Calculated properties

Crystal; Symmetry; Case; Method; Remark; Result
hexagonal Pd₂Si; P6̄2m; off-stoichiometric, +0.2 at.% Si; r2SCAN + transition-state theory with r2SCAN vibrations; "this method missed its lab check on diffusion in compounds; the crystal distorts easily, so it may depend on the cell; a lower path may exist"; "activation energy for net-transport (non-tracer) diffusion of Pd in the basal plane at 300 °C 1.25 eV; Va of basal-plane D_Pd (net-transport diffusivity, not tracer) 0.50 atomic volumes"
orthorhombic PdSi; Pnma; off-stoichiometric, +0.2 at.% Pd; PBEsol + transition-state theory with r2SCAN vibrations; "the same calculation in r2SCAN missed its lab check on diffusion in compounds; a lower path may exist"; "activation energy for net-transport (not tracer) diffusion of Pd along the b axis at 300 °C 0.92 eV; log₁₀(Db / cm² s⁻¹) for net Pd transport at 100 °C (non-tracer) -18.4; log₁₀(Db / cm² s⁻¹) for net Pd transport at 300 °C (non-tracer) -14.0; log₁₀(Db / cm² s⁻¹) for net Pd transport at 400 °C (non-tracer) -12.8"